DFT results

slab model of the monoclinic Hf$_{0.5}$Zr$_{0.5}$O$_{2}$ (011) surface (P21/c, free-standing, 8 cation layers), alternating Hf and Zr planes, 1 HF adsorbed per 38 Å² cell on each surface
functional: r²SCAN+rVV10
remark: not checked against measurements; sensitive to the arrangement of H
mean bond length of F bound to 1 cation (at the face with the lower vacuum level): 1.92 Å
mean Bader charge of F bound to 1 cation (at the face with the lower vacuum level): -0.72 e
average M–O_3c bond length at the lower-vacuum-level surface: 2.11 Å
avg. O Bader charge (bound to 3 cations, lower-E$_{vac}$ face): -1.31 e
mean bond distance of OH bridging 2 cations on the side with the lower vacuum level: 2.17 Å
mean net charge per OH from Bader analysis (bound to 2 cations, lower-vacuum-level face): -0.68 e